Calculated properties

| Crystal | Space group | Theory | Remark | Result | experiment |
|---|---|---|---|---|---|
| CaPbLa2O6 | P21/c, #14 | r²SCAN | the crystal is unstable | energy to give off O2 1.62 eV per molecule | - |
| KMgP | P4/nmm, #129 | r2SCAN+rVV10 | - | density 2.13 g/cm³; energy above competing phases -172 meV/atom; cohesive energy 2.91 eV/atom | - |
| AgBiSe2 | P63mc | r2SCAN+rVV10 | - | density 7.24 g/cm³; energy above competing phases 31 meV/atom; cohesive energy 3.08 eV/atom | AgBiSe2 (P-3m1): density = 7.95 g/cm³ (300 K, X-ray density) |
| WBeB | P4/nmm, #129 | r²SCAN | - | bulk modulus 272 GPa | - |
| BaThO3 | Pnma, #62 | HSE | - | theoretical band gap 5.54 eV | - |
| AgF2 | P41212, #92 | a study of an altermagnet's splitting in HSE06 (with r2SCAN's k-mesh correction) | - | mean altermagnetic splitting in HSE06 0.081 eV | - |
| PtSeS | Pnma, #62 | r2SCAN+rVV10 | - | volume 21.1 Å³ per atom | - |
| Ba3AsAt3 | P21/m, #11 | r²SCAN | - | net magnetic moment 0.00 μB per atom | - |